{"compound": "InAlO3", "space_group": "#12", "method": "DFT-r2SCAN", "total magnetic moment per atom [μB/atom]": 0.00}
{"compound": "Li3MnScO5", "space_group": "C2/m", "method": "DFT-r2SCAN", "heat of formation [eV per atom]": -2.60}
{"compound": "Ba2TiO4", "space_group": "P21/c", "method": "DFT-HSE06", "calculated direct band gap [eV]": 5.87, "ρ_calc [g/cc]": 5.15, "decomposition energy (negative if stable) [meV/atom]": -41, "observed": "density 5.3 g/cm³ (pycnometric)"}
{"compound": "Ni2O3", "space_group": "R-3", "method": "r²SCAN+U", "ρ_calc [g/cc]": 6.04, "observed": "Ni2O3 (phase not stated): density 4.8 g/cm³"}
{"compound": "Na(ClO4)He4", "space_group": "#111", "method": "PBE0", "heat of formation [eV per atom]": -0.31}
{"compound": "RbNbI3", "space_group": "#194", "method": "r²SCAN+rVV10", "site magnetic moment (max.) [Bohr magnetons]": 1.82, "volume magnetization μ_0M [T]": 0.00, "energy change from FM to the most stable non-FM ordering [meV per magnetic atom]": -183}
{"compound": "CsTaS3", "space_group": "P63mc", "method": "DFT-r2SCAN", "ρ_calc [g/cc]": 4.74, "cohesive energy (E_coh) [eV per atom]": 4.86}
{"compound": "K2CaZrSe4", "space_group": "#13", "method": "r²SCAN+rVV10", "ρ_calc [g/cc]": 3.95, "decomposition energy (negative if stable) [meV/atom]": -17, "cohesive energy (E_coh) [eV per atom]": 4.40}
{"compound": "LuSc2O3Cl3", "space_group": "#59", "method": "r²SCAN+rVV10", "total magnetic moment per atom [μB/atom]": 0.00}
{"compound": "Zr4IrSi4", "space_group": "C2/m", "method": "DFT-r2SCAN", "volume [A^3/atom]": 17.1}
{"compound": "SbAsTe4", "space_group": "#4", "method": "r²SCAN+rVV10", "ρ_calc [g/cc]": 6.08, "decomposition energy (negative if stable) [meV/atom]": 47, "cohesive energy (E_coh) [eV per atom]": 2.65, "total DOS at the Fermi energy [per eV per atom]": 0.10}
{"compound": "Ca2Ir9B6", "space_group": "R-3m", "method": "DFT-r2SCAN", "ρ_calc [g/cc]": 13.25, "cohesive energy (E_coh) [eV per atom]": 6.72, "total DOS at the Fermi energy [per eV per atom]": 0.28}
{"compound": "Mn2FeNbO6", "space_group": "#146", "system": "element: Li", "method": "r²SCAN+U", "average Li binding energy at interstitial sites [eV per atom]": 1.66, "average open-circuit voltage (OCV) for Li insertion [V]": 1.66, "volumetric swelling on lithium uptake [%]": 5.1, "lithium uptake in atoms per formula unit": 1, "energy above competing phases after full Li insertion [meV/atom]": 34}
{"compound": "K3BP2", "space_group": "#71", "method": "DFT-HSE06", "calculated direct band gap [eV]": 2.60}
{"compound": "ScTiBeSi2", "space_group": "P4/mbm", "method": "DFT-r2SCAN", "K_0 [GPa]": 121}
{"compound": "BiTeI", "space_group": "P3m1", "system": "gap: HSE06, wavelength: 589, thickness: 500", "method": "HSE06, changed by as much as spin-orbit coupling changes PBE's", "calculated band gap with SOC [eV]": 0.69, "observed": "band gap 0.38 eV"}